Within PBEsol, Li₂MgSiTe₄ (I-42m) is found to have a B0 of 29 GPa.
GaNi₂Ru (P4/mmm) was studied in MACE-MPA-0 (machine-learned potential), where its B0 equals 177 GPa.
Co₃ZrV₂ (P4/mmm) was studied in PBEsol, where its B0 equals 198 GPa.
Within HSE06, HfSb (P2₁3) is found to have a B0 of 120 GPa.
Al₅Ni (P-3m1) was studied in MACE-MPA-0 (machine-learned potential), where its B0 equals 91 GPa.
Within MACE-MPA-0 (machine-learned potential), CrV3C2N2 (P-6m2) is found to have a B0 of 283 GPa.
Within SevenNet-0 (machine-learned potential), Cu2TiSeTe2 (Cmc21) is found to have a B0 of 48 GPa.
Within PBEsol, Hg₆SSe₂Te₃ (Pmm2) (at the lattice parameters of Cd₆SSe₂Te₃) is found to have a B0 of 52 GPa.
Within rev-vdW-DF2, Zr2SnSe6 (P-31m) is found to have a B0 of 31 GPa.
Within PBEsol, Ni₃CoMgO₈ (R-3m) is found to have a B0 of 109 GPa.
GaAlNiY (Cmc2₁) was studied in PBEsol, where its B0 equals 100 GPa.
Ge3Sn2Se2Te3 (C2/m) was studied in PET-OMat-S (machine-learned potential), where its B0 equals 41 GPa.